Calculated properties

c-BN | rev-vdW-DF2 | ΔE relative to P63/mmc: -4.81 meV/atom
WC-type NbN (space group P-6m2, hexagonal) | MACE-MPA-0 (machine-learned potential) | ΔE relative to P63/mmc: 20.75 meV/atom